formula & space group & case & method & result \\
\hline
CoPdNi$_4$ & Cmmm & +2.25% (001) biaxial strain, out-of-plane dimension fixed & r2SCAN+rVV10 & density of states within about 0.2 eV of the Fermi level 1.089 states/eV per atom; spin polarisation near the Fermi level -70.97 %; largest spin moment on one atom 2.142 μB \\
CsIF$_6$ & R$\bar{3}$ & - & HSE06 hybrid DFT & computed band gap 5.3 eV \\
MgH$_4$O$_2$I$_2$ & C2/m & - & GGA-PBEsol & formation energy -1.2 eV per atom \\
In$_3$Ga$_2$N$_5$ & Imm2 & - & PET-MAD-S 1.6 (machine-learned potential) & volume 14 Å³ per atom \\